Simulation summary

formula, symmetry, case, functional, remark, substitution energy [eV]
B2 RuV, -, "point defect Mo_V, 1 in 16", PET-OMat-S (machine-learned potential), -, 0.78
triclinic PbAuNaTe₂, P-1, "point defect Ag_Pb, 1 in 6", HSE06, doubtful: it includes the strain energy of another functional's geometry, 1.58